{"formula": "rock-salt magnesium sulfide", "sg": "Fm-3m", "case": "(111)-plane biaxial strain: +0.75%", "xc": "TASK", "effective mass of electrons [m_e]": 0.39}